diamond cubic silicon (space group Fd-3m), Si(i)–Ge(Si) pair, net spin 1 μB at charge +1 and 0 μB at charge 0, in a metastable form at charge +1 | HISS (remark: it has rearranged away from the named sites; one charge is never the lowest (negative U)) | mass-weighted lattice relaxation ΔQ between the +1 and 0 charge states 4.38 amu^½ Å | largest atom displacement on changing charge state, +1/0 0.57 Å
bare rutile SnO2(110), ordered monolayer of the sulfonic acid C4H10O3S (R-SO3H → RSO3* + H*, R = butyl, H* on a surface anion), 3.11 molecules per nm², 2 per cell | r2SCAN+rVV10 on rev-vdW-DF2 geometries (remark: not checked against measurements; sensitive to the slab's thickness) | per-molecule reaction energy ΔEr (from the uncoated surface and gaseous reactant, ΔEr < 0 favorable) -3.28 eV